First-principles data

compound, case, method, remark, standard Gibbs free energy change at 25 °C [kJ/mol]
"the aqueous conversion of [Ba(C2O4)(H2O)8] (tricapped trigonal prismatic, singlet, ligand bound by 1 carboxyl O) to [Ba(C2O4)(H2O)7] (dodecahedral, singlet, ligand bound by 1 carboxyl O)", "balanced by liquid water; ligand, in any protonation state: oxalate", LC-ωPBE-D3(BJ)/SMD//B3LYP-D4 with no outer waters, not checked against measurements, -15.6